Simulation summary

Crystal, Symmetry, System, Method, Remark, Result, measured
RbCdAs, "P4/nmm, No. 129", -, an optimally tuned hybrid with spin-orbit coupling, -, calculated E_gap 0.8 eV, -
Mn₁₁Sb₂O₁₄(0001) slab, "R-3m, No. 166", on: cation, r2SCAN+U, with the H2O split, adsorption energy of H₂O at a cation site -0.70 eV, -
IrS₂, "Pnma, No. 62", -, r²SCAN, -, E_f -0.5 eV atom⁻¹, "formation enthalpy -33 kcal/mol, or -0.477 eV/atom (298 K)"
TlReO₄, "I4₁/a, No. 88", -, HSE06, -, calculated Eg^dir 4.12 eV; bandgap calculated with spin–orbit coupling (SOC) 3.98 eV, -
Cd₂InGaGe₂N₆, "P1, No. 1", -, r²SCAN, -, bulk modulus B 164 GPa, -
Mg₄Au₅Hg₂, "I4/mmm, No. 139", -, r²SCAN, -, density ρ 12.06 g/cm^3; E_hull (compound itself excluded from the hull) 32 meV/atom; E_coh 2.69 eV atom⁻¹; total DOS at the Fermi energy 0.29 per eV per atom, -
Ni₆GeSi₂, "P-62m, No. 189", -, r²SCAN, -, bulk modulus B 205 GPa, -
W₃Te₂Se₄(100) slab, "C2/m, No. 12", -, r2SCAN+rVV10, -, E_vac − EF 4.9 eV, -
Ga₃RhO₆, "R-3, No. 148", -, r²SCAN, -, rigidity modulus 98 GPa; modulus of elasticity in tension 257 GPa, -
Au₂SiS₃, "P-1, No. 2", -, r2SCAN+rVV10, -, density ρ 5.79 g/cm^3; E_hull (compound itself excluded from the hull) 55 meV/atom; E_coh 3.96 eV atom⁻¹, -
Ca11PbO12, P-3m1, -, HSE06, -, E_f -2.8 eV atom⁻¹, -
Ba3CaAl8O16, P-31m, -, r²SCAN, -, bulk modulus B 105 GPa, -
scheelite-type PuGeO₄, -, -, r2SCAN+rVV10, -, E_f -2.7 eV atom⁻¹, -
Li₂Sr₃Y₂Mg₁₁N₁₂, "C2/m, No. 12", -, r²SCAN, -, rigidity modulus 80 GPa; modulus of elasticity in tension 194 GPa, -
Ag₂MgHf₃Se₈, "R-3m, No. 166", -, HSE06, -, calculated Eg^dir 1.05 eV; bandgap calculated with spin–orbit coupling (SOC) 0.90 eV; density ρ 6.62 g/cm^3; E_hull (compound itself excluded from the hull) 22 meV/atom, -
V₄O₇, "P-1, No. 2", -, HSE06, -, calculated Eg^dir 2.16 eV; density ρ 4.74 g/cm^3; E_hull (compound itself excluded from the hull) 3 meV/atom, band gap 0.15 eV